DFT (r2SCAN) predicts that In5GaAsPSb4 (Cm) (+1% uniaxial strain along [100], other dimensions held) (remark: without LO-TO splitting) has a maximum zone-center phonon frequency (no LO-TO splitting) of 290 1/cm.
r2SCAN+D3(BJ) predicts that CsH2I (Pmmn) (remark: without LO-TO splitting) has a maximum zone-center phonon frequency (no LO-TO splitting) of 4347 1/cm.
r2SCAN+rVV10 predicts that HfSn3S3Se5 (P3m1) (remark: without LO-TO splitting) has a maximum zone-center phonon frequency (no LO-TO splitting) of 328 1/cm.
DFT (PBEsol) predicts that NbTa2W3 (Amm2) (remark: without LO-TO splitting) has a maximum zone-center phonon frequency (no LO-TO splitting) of 246 1/cm.